Simulation summary

[DFT-r2SCAN] FeCoNi2 [I4/mmm], -1.2% biaxial strain in the (001) plane: density of states within about 0.2 eV of the Fermi level = 0.527 states/eV per atom, mean Fermi velocity = 4.398 10⁵ m/s, spin polarisation near the Fermi level = -49.94 %, largest spin moment on one atom = 2.957 μB, energy relative to the unstrained cell = 3.576 meV/atom, mean in-plane stress, positive in tension = -4.296 GPa
[DFT-r2SCAN] Ag2 Ba1 F8 Ir1 [P2/m], +4.5% equibiaxial strain in (100): largest spin moment on one atom = 0.730 μB, mean in-plane stress, positive in tension = 3.201 GPa